Calculated properties

Nb₄Zn₂AgAl₆Si₃ [Pmm2, No. 25] / PET-OMat-S (machine-learned potential) (remark: doubtful: the cell and its end members may not have kept one structure) / ΔE_mix vs. Pmm2 Nb₄Zn₃Al₆Si₃ and Pmm2 Nb₄Ag₃Al₆Si₃ 16.80 meV/atom